Calculated properties

| crystal | symmetry | case | theory | remark | result |
|---|---|---|---|---|---|
| the reaction CH2NH2* → CHNH2* + H* on Si-terminated tetragonal MoSi2(112) | - | - | harmonic transition-state theory on r²SCAN+rVV10//rev-vdW-DF2 | the same calculation in rev-vdW-DF2 missed its lab check on barriers | log10 of the forward rate constant in s⁻¹ at 200 °C -2.0; log10 of the forward rate constant in s⁻¹ at 300 °C 0.5; log10 of the forward rate constant in s⁻¹ at 400 °C 2.3 |
| ordered Hf0.5Zr0.5O2 | Pc, No. 7 | interstitial palladium (Pd_i) diffusion, an ordered alloy, path: the lowest for long-range travel along one line, charge +2 | r2SCAN meta-GGA | a rival form or path lies close; not checked against measurements | activation volume for migration (positive when the barrier increases with pressure) 5.4 Å3; strain derivative of the migration barrier for biaxial strain in the (001) plane (tensile positive) -66 meV/%; strain coefficient of the migration energy under uniaxial tension along [100] -21 meV/% |
| m-HfO2(-111) fluorinated to 18.3 F per nm² | - | top Hf atom (originally bonded to already come out onto the surface, 6.3 Å from its site, and has 6 F) carrying 3 CH3COO (the surface has 3 F fewer), rebuilt surface, 1.31 nm² simulation cell | r²SCAN+rVV10 | includes a rearrangement of the surface; the surface has many rebuilt forms, and lower ones may exist; the surface is metastable, as it has a lower form | QTAIM charge of the Hf atom 2.85 e; total ligand charge from Bader analysis -1.91 e; Δz of the Hf atom (positive outward) -0.04 angstrom; shortest bond distance from the Hf atom to the surface 2.05 angstrom; no. of Hf-surface bonds left 2 |
| single N-for-O substitution in an amorphous oxide with cation composition In:Ga:Zn = 3:2:1 | - | at an O site with original In–O bond lengths of 2.08, 2.13 and 2.27 Å | HISS | a learned potential made the glass; not checked against measurements, and a related check on crystals missed; a single hole may be bound too weakly; one site in one model | donor ionization energy (0/+1) 0.92 eV; (-1/0) charge transition level below the CBM 1.21 eV; (0/+1) charge transition level above the VBM 2.40 eV; acceptor ionization energy (-1/0) 2.11 eV |
| asymmetric 35.4° grain boundary (1 -4 1)/(-11 -4 5) (Σ27) in fcc Al | - | - | PBEsol + Landauer transport | the same calculation in r2SCAN missed its lab check; a form of nearly equal energy has another resistance | resistance-area product 0.336 fΩ m²; electron reflection coefficient R (mean), (1 -4 1) side incidence 34.3 %; electron reflection coefficient R (mean), (-11 -4 5) side incidence 33.3 %; ballistic Landauer conductance per unit area 1.005 ×10¹⁵ S/m² |
| the reaction Ti(NH)F* → TiF* + NH* on N/Ti-terminated TiN(100) | - | - | harmonic transition-state theory on rev-vdW-DF2 | this method missed its lab check on barriers | log10 of the forward rate constant in s⁻¹ at 200 °C -16.7; log10 of the forward rate constant in s⁻¹ at 300 °C -11.5; log10 of the forward rate constant in s⁻¹ at 400 °C -7.9; log10 of the reverse rate constant in s⁻¹ at 300 °C, per site at unit coverages 8.8 |
| amorphous InGaZnO4 of low density (5.24 g/cm³) | - | O atom (neighbours Ga at 1.84 Å (which has 4 O), Ga at 1.85 Å (4 O), In at 2.16 Å (5 O); 2.94 Å from the defect) at an O vacancy (charge 0; the missing O was bonded to 2 Ga and 1 Zn; nearest metals Zn at 1.4 Å, Ga at 1.7 Å, Ga at 2.8 Å, Ga at 3.6 Å and In at 3.7 Å) | r2SCAN meta-GGA | such values missed their lab check; a learned potential made the glass | C_Q(¹⁷O) 5.67 MHz; quadrupolar asymmetry parameter ηQ 0.43 |
| decomposition of surface-bound CH3CH2CHC to surface-bound CH3CHCHC and hydrogen adatom on Rh(111) | - | - | harmonic transition-state theory on RPBE//rev-vdW-DF2 | - | log10 of the forward rate constant in s⁻¹ at 200 °C 4.4; log10 of the forward rate constant in s⁻¹ at 300 °C 5.9; log10 of the forward rate constant in s⁻¹ at 400 °C 6.9; log10 of the reverse rate constant in s⁻¹ at 300 °C, per site at unit coverages 7.5 |
| reaction Ru(CH2CHCHCH2)(PhEt)* → Ru(CH2CHCHCH2)* + PhEt* on Ru(0001) precovered with 10.1 H per nm² | - | 1.59 nm² cell, PhEt: ethylbenzene | harmonic transition-state theory on rev-vdW-DF2 | this method missed its lab check on clean surfaces' barriers; the barrier may be far too high, as the path may not begin at the reactant's lowest pose; the search may have missed a lower arrangement of the layer; may be too fast, as any rise to the separated fragments isn't counted | log10 of the forward rate constant in s⁻¹ at 200 °C 8.2; log10 of the forward rate constant in s⁻¹ at 300 °C 9.1; log10 of the forward rate constant in s⁻¹ at 400 °C 9.7; log₁₀ of the reaction probability per gas-surface collision at 300 °C, without blocking by the layer 0.0 |
| a-SiC:H with 42 at.% H (modeled as Si40C44H60) | - | one He atom | transition-state theory on r²SCAN on r²SCAN+rVV10 geometries | not checked against measurements; the glass is a bond-switching model; uncertain by an order of magnitude or more; a real film may be far more permeable | log10 permeability in mol/(m s Pa) at 25 °C (dilute-gas limit, median of 5 cells) -24.2; log10 permeability in mol/(m s Pa) at 200 °C (dilute-gas limit, median of 5 cells) -20.2; log10 permeability in mol/(m s Pa) at 400 °C (dilute-gas limit, median of 5 cells) -18.1 |
| aqueous conversion of [BOF(OH)2]²⁻ (tetrahedral, singlet) to [BO2F]²⁻ (trigonal planar, singlet) | - | H₂O(l) used to balance the equation | LC-ωPBE-D3(BJ)/SMD//B3LYP-D4 with no outer waters | not checked against measurements | standard ΔG at 25 °C 2.1 kJ/mol |
| an isolated pair of neutral Rh and W atoms | - | lowest electronic state found | scalar-relativistic r²SCAN | - | splitting between the two lowest-energy electron configurations found (R = 1.5 Å) 0.84 eV; splitting between the two lowest-energy electron configurations found (R = 1.6 Å) 0.87 eV; splitting between the two lowest-energy electron configurations found (R = 1.8 Å) 0.75 eV; splitting between the two lowest-energy electron configurations found (R = 2 Å) 0.28 eV |
| adsorbed AlCl3 on a hydroxylated wurtzite ZnO(10-10) slab with 3.0 terminal OH, 3.0 bridging OH and 3.0 H2O per square nanometre | - | molecularly adsorbed at 0.75 per nm² | RPA@PBEsol//r²SCAN+rVV10 | not checked against measurements; counts from the monomer, though the vapour can be largely dimers; a bond of the surface opens | adsorption energy, negative when adsorption is favourable -2.25 eV |
| otherwise clean InP(110) | - | reaction Ga(CH3)2* → GaCH3* + CH3(g) (desorption of a radical) at a surface P atom, 1.47 nm² cell | RPBE//r²SCAN+rVV10 | not checked against measurements; includes a rearrangement of the surface | ΔE_des 2.10 eV |
| gas-phase dissociative ionization e⁻ + GeMe(OH)2 → GeMe(OH)⁺ + OH + 2 e⁻ | - | - | PBE0-D3(BJ)//ωB97X-D3(BJ) | not checked against measurements | thermochemical threshold Eth(0 K) 11.08 eV |
| H-passivated Si(100)-2×1 surface made up of H–Si–Si–H dimers | - | gain peak (mostly the umbrella of CH3 bonded to C) in the infrared difference spectrum (after less before, reacting groups only, field normal to the surface, 20 cm-1 line width) of the step Si-H* + Hf(NEtMe)4 → Si-Hf(NEtMe)3* + HNEtMe, cell covering 1.2 square nanometres | r²SCAN+rVV10 | not checked against measurements; this method's intensities are noisy on Si and Ge, and weak ones by twofold or more; the product may have lower forms | ΔIIR gained per cell (equal-height single line) 9.7 km/mol |
| anion dissociation (SiHFI⁻ → SiHF⁻ + I, gas phase) | - | - | ωB97M-V//ωB97X-D3(BJ) | not checked against measurements | fragmentation energy at 0 K 3.55 eV |
| amorphous In-Ga-Zn-O (In:Ga:Zn = 5:1:6) | - | O atom (bonded to 2 Ga and 1 Zn; 3.35 Å from the defect) at an O vacancy (charge 0; the missing O was bonded to 2 In, 1 Ga and 1 Zn; nearest metals Ga at 1.6 Å, In at 1.8 Å, Zn at 2.3 Å, In at 2.7 Å and In at 3.5 Å) | r2SCAN meta-GGA | such values missed their lab check; a learned potential made the glass | C_Q(¹⁷O) 4.89 MHz; quadrupolar asymmetry parameter ηQ 0.28 |
| gas-phase reaction SiF(OH)3 → SiF(OH)2 + OH | - | - | ωB97M(2)//PBE0-D3(BJ) | not checked against measurements | BDE_298 575.5 kJ/mol |
| rock salt GaN with Mg on 33.3% of the cation sites and Ta on 16.7% of the cation sites | - | stress-free, one quasi-random Ga24Mg16Ta8N48 cell | DFT-LDA | the same calculation in r2SCAN+rVV10 missed its lab check | energy relative to the wurtzite-type (B4) structure 169.4 meV per formula unit |
| gas-phase dissociation ZnEt(SMe)⁺ → Zn(SMe)⁺ + C2H5 | - | - | ωB97M-V//ωB97X-D3(BJ) | not checked against measurements | fragmentation energy at 0 K 2.14 eV |
| wz-GaN with a cation-site Sc concentration of 12.5% | - | fully relaxed, single Ga42Sc6N48 SQS | DFT (PBEsol) | not checked against measurements | static dielectric tensor component ε11 = ε22 at constant strain (3 ∥ c) 10.56; static dielectric tensor component ε33 at fixed strain 12.04 |
| amorphous carbon-doped silicon oxide (SiCOH) with a methyl/Si molar ratio of one third (represented by Si30C10O55H30) | - | reaction Si-CH3 + HF → Si-F + CH4 of one molecule with one Si-CH3 bond, for one representative 1.83 Å Si–C bond, attacked Si coordinated by 3 O and 1 C, leaving C by 3 H and 1 Si, at 110°, 111° and 112° to the breaking bond | r²SCAN on r²SCAN+rVV10 geometries | the same calculation in r2SCAN+rVV10 missed its lab check on reaction energies; the glass is a bond-switching model | reaction energy ΔE (from the isolated molecule and bare glass, byproduct released as gas, negative if favorable) -1.63 eV |
| diamond (carbon) | - | Cr_i | HSE06 hybrid DFT | - | nearest-neighbor Cr-C distance (charge state +2) 1.74 angstrom; nearest-neighbor Cr-C distance (charge state +1) 1.73 angstrom; nearest-neighbor Cr-C distance (charge state 0) 1.72 angstrom; nearest-neighbor Cr-C distance (charge state -1) 1.76 angstrom |
| gas-phase dissociation MoO2HCl⁺ (rearranged) → Mo(O)HCl⁺ (rearranged) + O | - | - | ωB97M-V//ωB97X-D3(BJ) | not checked against measurements; unsure, as CCSD(T) disagrees | fragmentation energy at 0 K 5.76 eV |
| a bilayer of α-In2Se3 (fourfold side down) on α-In2Se3 (fourfold side up) sliding from AcBbA BcCaB to AcBbA CaAbC stacking | - | under a vertical pressure of 0.5 GPa, sites lettered from the bottom, anions in capitals | DFT-LDA | not checked against measurements | 2D elastic tensor component C11 of one layer 71.7 N/m; 2D elastic tensor component C12 of one layer 30.3 N/m |
| the aqueous reaction H3PO4 + Ti(OH)3(OTiF(OH)2) → TiF(OH)2(OP(O)(OH)2) + Ti(OH)4 | - | undissociated molecules at 1 mol/L in pure water, no explicit solvent | DLPNO-CCSD(T)/CBS//B3LYP-D4 plus ωB97M-V/SMD solvation | checked against only a few measurements | G(products) − G(reactants) at 25 °C 6.4 kJ/mol |
| the gas-phase reaction InMe2Cl → InMeCl + Me | - | - | a collision-limit estimate on PBE0-D3(BJ) | not checked against measurements | log10(k∞,max/s⁻¹) at 200 °C -9.6; log10(k∞,max/s⁻¹) at 300 °C -4.7; log10(k∞,max/s⁻¹) at 400 °C -1.3 |
| initially bare Si0.5Ge0.5(100), with buckled dimers (p(2×2)), after adsorbing 16.3 F per nm² | - | simulation cell with a 1.23 nm² cross-section parallel to the surface | r²SCAN+rVV10 | a rebuilt layer, which a real surface needn't reach; one random arrangement of the alloy | q_F from Bader charge analysis, averaged over added F with 1 Si in the first coordination shell -0.86 e; mean F-Si bond length for added fluorine bonded to 1 Si 1.581 angstrom |
| Y2BiO2 | I4/mmm | r2SCAN structure | LAK | - | ballistic conductance per unit area across the (001) plane 0.0138 ×10¹⁵ S/m²; ballistic conductance per unit area across the (100) plane 0.318 ×10¹⁵ S/m²; ballistic conductance per unit area across the (110) plane 0.399 ×10¹⁵ S/m²; ballistic conductance per unit area across the (101) plane 0.306 ×10¹⁵ S/m²; ballistic conductance per unit area across the (111) plane 0.391 ×10¹⁵ S/m² |
| bare, unpassivated (110) NiAl | - | C atom (bonded to O and Ni; one of 2 alike) of intact adsorbed Ni(CO)4, at a coverage of 1.08/nm² | r²SCAN+rVV10 | partly dissociated, with a bond stretched by over 18%; at best metastable, as a reacted form is lower | C-O bond distance 1.14 angstrom; C-Ni bond distance 1.80 angstrom; vertical distance above the highest heavy atom of the adsorbate-free surface 2.9 angstrom |
| IrAl | Pm-3m, No. 221 | hydrogen trapped by the iridium vacancy | r2SCAN meta-GGA | not checked against measurements; the real crystal is probably full of vacancies, unlike this ideal one | base-10 logarithm of the number of vacancies per host atom needed to bind half of the hydrogen atoms at 100 °C -13.5; base-10 logarithm of the number of vacancies per host atom needed to bind half of the hydrogen atoms at 400 °C -7.7; base-10 logarithm of the number of vacancies per host atom needed to bind half of the hydrogen atoms at 800 °C -5.0 |